Relaxed structures from a DFT study of these cases:
- Ti in place of one Si atom in the top plane of the Si-terminated C49-TiSi2(021) surface; axes a < c < b
- Ti in place of one Si atom 0.3 Å below the Si-terminated C49-TiSi2(021) surface; axes a < c < b
- Ti in place of one Si atom 5.1 Å below the Si-terminated C49-TiSi2(021) surface; axes a < c < b
- Ti in place of one Si atom 5.4 Å below the Si-terminated C49-TiSi2(021) surface; axes a < c < b

They can include metastable forms, forms that only their symmetry keeps from distorting, and reference structures, such as a clean host or a free molecule. Many lattices were held, and may come from another functional. Learned potentials proposed many of the starting structures, and made any amorphous part.

A slab (47 Si and 25 Ti atoms), relaxed in rev-vdW-DF2 with the first 24 atoms held:
72
Lattice="9.3262 0 0 -3.2944 8.7249 0 0 0 25.3" pbc="T T F"
Si 5.663 0.383 5.5
Si 7.674 3.291 5.5
Si 0.358 6.2 5.5
Si 3.088 2.163 5.871
Si 5.099 5.072 5.871
Si -2.217 7.98 5.871
Ti 8.273 0.728 6.526
Ti 0.958 3.636 6.526
Ti 2.968 6.545 6.526
Ti 5.544 2.615 6.798
Ti -1.771 5.523 6.798
Ti 0.239 8.431 6.798
Si 1.403 1.179 7.454
Si 3.414 4.087 7.454
Si 5.425 6.996 7.454
Si 6.144 0.051 7.824
Si 8.154 2.959 7.824
Si 0.839 5.868 7.824
Si 4.296 1.328 8.66
Si 6.307 4.237 8.66
Si -1.009 7.145 8.66
Si 9.037 0.2 9.031
Si 1.721 3.109 9.031
Si 3.732 6.017 9.031
Ti 6.915 1.668 9.703
Ti -0.401 4.575 9.703
Ti 1.611 7.483 9.699
Ti 2.172 0.647 10.004
Ti 4.183 3.553 10
Ti 6.196 6.465 10
Si 0.048 2.116 10.638
Si 2.058 5.024 10.64
Si 4.069 7.933 10.64
Si 4.781 0.996 10.983
Si 6.788 3.904 10.987
Si -0.527 6.809 10.983
Si 4.948 5.176 11.841
Si 2.949 2.261 11.865
Si -2.358 8.075 11.864
Si 7.674 1.152 12.239
Si 0.349 4.047 12.239
Si 2.369 6.959 12.239
Ti 5.55 2.604 12.84
Ti -1.76 5.521 12.84
Ti 0.25 8.424 12.824
Ti 0.806 1.592 13.147
Ti 2.828 4.503 13.15
Ti 4.829 7.397 13.15
Si 6.004 0.162 13.821
Si 0.686 5.959 13.821
Si 7.997 3.068 13.856
Si 5.478 4.81 14.139
Si 3.471 1.862 14.186
Si -1.8 7.728 14.186
Si 8.938 0.28 15.015
Si 1.611 3.172 15.014
Si 3.696 6.042 15.167
Si 0.992 7.911 15.428
Si 6.298 2.11 15.534
Si -1.032 4.996 15.534
Ti 4.147 3.543 15.898
Ti 6.194 6.502 15.897
Ti 2.129 0.677 16.031
Ti -0.525 2.512 16.325
Ti 1.481 5.438 16.263
Ti 3.477 8.327 16.263
Si 4.651 1.001 17.009
Si -0.576 6.928 17.009
Si 6.538 4.077 17.104
Si 1.956 3.107 17.342
Si 5.826 8.702 17.342
Ti 4.309 5.624 17.594

A slab (47 Si and 25 Ti atoms), relaxed in rev-vdW-DF2 with the first 24 atoms held:
72
Lattice="9.3262 0 0 -3.2944 8.7249 0 0 0 25.3" pbc="T T F"
Si 5.663 0.383 5.5
Si 7.674 3.291 5.5
Si 0.358 6.2 5.5
Si 3.088 2.163 5.871
Si 5.099 5.072 5.871
Si -2.217 7.98 5.871
Ti 8.273 0.728 6.526
Ti 0.958 3.636 6.526
Ti 2.968 6.545 6.526
Ti 5.544 2.615 6.798
Ti -1.771 5.523 6.798
Ti 0.239 8.431 6.798
Si 1.403 1.179 7.454
Si 3.414 4.087 7.454
Si 5.425 6.996 7.454
Si 6.144 0.051 7.824
Si 8.154 2.959 7.824
Si 0.839 5.868 7.824
Si 4.296 1.328 8.66
Si 6.307 4.237 8.66
Si -1.009 7.145 8.66
Si 9.037 0.2 9.031
Si 1.721 3.109 9.031
Si 3.732 6.017 9.031
Ti 6.913 1.669 9.704
Ti -0.404 4.576 9.704
Ti 1.611 7.483 9.703
Ti 2.174 0.646 10.011
Ti 4.184 3.553 10.001
Ti 6.196 6.464 10.001
Si 0.048 2.116 10.638
Si 2.057 5.026 10.635
Si 4.067 7.933 10.635
Si 4.775 0.997 10.99
Si 6.782 3.908 10.988
Si -0.53 6.814 10.989
Si 4.939 5.182 11.834
Si 2.949 2.265 11.868
Si -2.362 8.074 11.868
Si 7.673 1.146 12.218
Si 0.354 4.05 12.218
Si 2.369 6.959 12.233
Ti 5.544 2.615 12.846
Ti -1.772 5.522 12.846
Ti 0.236 8.433 12.851
Ti 2.832 4.504 13.146
Ti 4.829 7.393 13.146
Ti 0.811 1.588 13.158
Si 5.999 0.156 13.815
Si 8.004 3.063 13.818
Si 0.689 5.966 13.815
Si 3.467 1.89 14.207
Si 5.434 4.84 14.156
Si -1.827 7.722 14.207
Si 8.922 0.263 15.001
Si 1.621 3.194 15.001
Si 3.674 6.057 15.201
Si 6.308 2.112 15.447
Si -1.031 4.986 15.447
Si 1.006 7.901 15.382
Ti 2.13 0.677 16.047
Ti 4.173 3.584 15.965
Ti 6.164 6.463 15.965
Ti 1.441 5.438 16.224
Ti 3.464 8.365 16.224
Ti -0.502 2.496 16.284
Si 6.687 3.974 17.014
Si 4.623 1.29 17.06
Si -0.857 6.853 17.059
Si 9.111 0.026 17.322
Si 1.91 3.101 17.321
Ti 1.238 7.741 17.872

A slab (47 Si and 25 Ti atoms), relaxed in rev-vdW-DF2 with the first 24 atoms held:
72
Lattice="9.3262 0 0 -3.2944 8.7249 0 0 0 25.3" pbc="T T F"
Si 5.663 0.383 5.5
Si 7.674 3.291 5.5
Si 0.358 6.2 5.5
Si 3.088 2.163 5.871
Si 5.099 5.072 5.871
Si -2.217 7.98 5.871
Ti 8.273 0.728 6.526
Ti 0.958 3.636 6.526
Ti 2.968 6.545 6.526
Ti 5.544 2.615 6.798
Ti -1.771 5.523 6.798
Ti 0.239 8.431 6.798
Si 1.403 1.179 7.454
Si 3.414 4.087 7.454
Si 5.425 6.996 7.454
Si 6.144 0.051 7.824
Si 8.154 2.959 7.824
Si 0.839 5.868 7.824
Si 4.296 1.328 8.66
Si 6.307 4.237 8.66
Si -1.009 7.145 8.66
Si 9.037 0.2 9.031
Si 1.721 3.109 9.031
Si 3.732 6.017 9.031
Ti 6.915 1.67 9.701
Ti -0.4 4.577 9.703
Ti 1.608 7.482 9.702
Ti 2.175 0.648 10.008
Ti 4.183 3.55 10.006
Ti 6.196 6.465 10.002
Si 0.052 2.123 10.64
Si 2.057 5.016 10.636
Si 4.063 7.936 10.63
Si 4.778 0.991 10.985
Si 6.793 3.905 10.985
Si -0.523 6.81 10.988
Si 2.966 2.245 11.89
Si 4.963 5.17 11.853
Si -2.349 8.07 11.865
Si 7.669 1.152 12.222
Si 0.361 4.06 12.249
Si 2.35 6.95 12.224
Ti 5.552 2.621 12.833
Ti -1.752 5.509 12.85
Ti 0.237 8.424 12.85
Ti 0.817 1.587 13.144
Ti 2.824 4.491 13.14
Ti 4.827 7.408 13.119
Si 5.978 0.142 13.789
Si 8.001 3.064 13.846
Si 0.683 5.989 13.873
Si 5.516 4.83 14.168
Si -1.825 7.673 14.191
Si 3.519 1.86 14.258
Si 8.931 0.264 14.969
Si 1.624 3.173 15.04
Si 3.626 6.098 14.971
Si 6.243 2.058 15.411
Si -1.047 4.981 15.581
Si 0.99 8.022 15.568
Ti 4.152 3.689 15.915
Ti 2.047 0.633 15.953
Ti 6.139 6.495 15.996
Ti 3.495 8.337 16.198
Ti -0.528 2.496 16.296
Ti 1.484 5.415 16.301
Si -0.617 6.915 17.05
Si 6.555 3.833 17.076
Ti 4.479 1.436 17.232
Si 9.122 0.097 17.291
Si 3.856 5.972 17.293
Si 2.041 2.89 17.379

A slab (47 Si and 25 Ti atoms), relaxed in rev-vdW-DF2 with the first 24 atoms held:
72
Lattice="9.3262 0 0 -3.2944 8.7249 0 0 0 25.3" pbc="T T F"
Si 5.663 0.383 5.5
Si 7.674 3.291 5.5
Si 0.358 6.2 5.5
Si 3.088 2.163 5.871
Si 5.099 5.072 5.871
Si -2.217 7.98 5.871
Ti 8.273 0.728 6.526
Ti 0.958 3.636 6.526
Ti 2.968 6.545 6.526
Ti 5.544 2.615 6.798
Ti -1.771 5.523 6.798
Ti 0.239 8.431 6.798
Si 1.403 1.179 7.454
Si 3.414 4.087 7.454
Si 5.425 6.996 7.454
Si 6.144 0.051 7.824
Si 8.154 2.959 7.824
Si 0.839 5.868 7.824
Si 4.296 1.328 8.66
Si 6.307 4.237 8.66
Si -1.009 7.145 8.66
Si 9.037 0.2 9.031
Si 1.721 3.109 9.031
Si 3.732 6.017 9.031
Ti 6.913 1.668 9.648
Ti -0.417 4.609 9.685
Ti 1.573 7.487 9.685
Ti 2.179 0.658 9.994
Ti 4.179 3.559 9.988
Ti 6.186 6.454 9.994
Si 0.057 2.143 10.619
Si 2.036 5.04 10.623
Si 4.047 7.915 10.619
Si 4.869 0.995 11.037
Si 6.821 3.819 11.037
Si -0.591 6.856 10.985
Si 2.99 2.269 11.847
Si 4.965 5.126 11.847
Si -2.473 8.157 11.857
Si 0.298 4.1 12.214
Si 2.301 6.998 12.214
Ti 7.679 1.139 12.293
Ti -1.82 5.588 12.846
Ti 0.161 8.454 12.846
Ti 5.483 2.657 12.921
Ti 0.858 1.696 13.144
Ti 2.784 4.523 13.137
Ti 4.748 7.323 13.144
Si 0.629 6.013 13.823
Si 5.905 0.168 13.869
Si 7.96 3.142 13.869
Si 3.399 1.936 14.223
Si 5.422 4.861 14.223
Si -1.891 7.755 14.21
Si 8.805 0.36 14.889
Si 1.555 3.257 15.025
Si 3.534 6.12 15.025
Si -1.111 5.082 15.49
Si 0.885 7.969 15.49
Si 6.194 2.165 15.604
Ti 2.016 0.735 15.994
Ti 4.055 3.644 16.024
Ti 6.056 6.579 15.994
Ti -0.598 2.598 16.331
Ti 1.384 5.491 16.309
Ti 3.39 8.367 16.331
Si 4.547 1.077 17.076
Si 6.631 4.09 17.076
Si -0.724 6.948 17.059
Si 9.052 0.19 17.243
Si 1.778 3.088 17.339
Si 3.771 5.971 17.339

A slab (47 Si and 25 Ti atoms), relaxed in rev-vdW-DF2 with the first 24 atoms held:
72
Lattice="9.3262 0 0 -3.2944 8.7249 0 0 0 25.3" pbc="T T F"
Si 5.663 0.383 5.5
Si 7.674 3.291 5.5
Si 0.358 6.2 5.5
Si 3.088 2.163 5.871
Si 5.099 5.072 5.871
Si -2.217 7.98 5.871
Ti 8.273 0.728 6.526
Ti 0.958 3.636 6.526
Ti 2.968 6.545 6.526
Ti 5.544 2.615 6.798
Ti -1.771 5.523 6.798
Ti 0.239 8.431 6.798
Si 1.403 1.179 7.454
Si 3.414 4.087 7.454
Si 5.425 6.996 7.454
Si 6.144 0.051 7.824
Si 8.154 2.959 7.824
Si 0.839 5.868 7.824
Si 4.296 1.328 8.66
Si 6.307 4.237 8.66
Si -1.009 7.145 8.66
Si 9.037 0.2 9.031
Si 1.721 3.109 9.031
Si 3.732 6.017 9.031
Ti 6.922 1.662 9.736
Ti -0.421 4.6 9.718
Ti 1.58 7.494 9.718
Ti 2.245 0.686 9.937
Ti 6.183 6.383 9.938
Ti 4.167 3.567 10.036
Si 2.025 5.048 10.648
Si 0.072 2.167 10.676
Si 4.03 7.892 10.676
Si 4.758 1.012 11.01
Si 6.765 3.916 11.01
Si -0.75 6.966 11.005
Ti -2.854 8.42 11.601
Si 2.917 2.26 11.907
Si 4.948 5.198 11.907
Si 7.632 1.171 12.319
Si 0.294 4.128 12.255
Si 2.274 6.992 12.255
Ti 5.505 2.641 12.886
Ti -1.855 5.576 12.869
Ti 0.16 8.49 12.869
Ti 2.765 4.536 13.161
Ti 0.772 1.724 13.282
Ti 4.692 7.394 13.282
Si 5.908 0.188 13.858
Si 7.943 3.131 13.858
Si 0.59 6.039 13.853
Si -2.046 7.862 14.041
Si 3.415 1.939 14.263
Si 5.424 4.845 14.264
Si 8.844 0.334 15.085
Si 1.572 3.271 15.072
Si 3.526 6.098 15.072
Si 6.212 2.153 15.52
Si -1.127 5.094 15.509
Si 0.868 7.979 15.509
Ti 2.016 0.725 16.036
Ti 6.066 6.583 16.036
Ti 4.071 3.633 16.077
Ti -0.607 2.591 16.329
Ti 3.393 8.378 16.329
Ti 1.379 5.494 16.353
Si 4.605 1.116 17.065
Si 6.614 4.022 17.065
Si -0.718 6.943 17.061
Si 9.061 0.183 17.398
Si 1.761 3.08 17.383
Si 3.772 5.989 17.383
